According to r²SCAN+D3(BJ)-ATM, ZnAlAsS (#160) has a theoretical maximum gap around the Fermi energy of 1.852 eV and a theoretical E_LUMO − E_HOMO of 1.852 eV.
According to DD-r²SCANH, the point defect Bi_P in ordered chalcopyrite zinc tin phosphide (1 in every 16 substituted) has a theoretical maximum gap around the Fermi energy of 1.178 eV and a theoretical E_LUMO − E_HOMO of 1.178 eV. Experimentally, undoped ZnSnP2 (I-42d) has a band gap of 1.66 eV.